| compound | system | functional | remark | E_sub (Mo replacing Ti, solid Mo and Ti as references) [eV] | segregation energy relative to the equivalent site 4.5 Å below the surface (negative if this site is favored) [eV] |
|---|---|---|---|---|---|
| Si-terminated (021) surface of C49-TiSi2 containing one Mo-on-Ti point defect at a depth of 1.0 Å | axes a < c < b | rev-vdW-DF2 | this method missed its lab check on pure metals; the real surface would probably be partly covered by its own adatoms | 0.71 | -0.33 |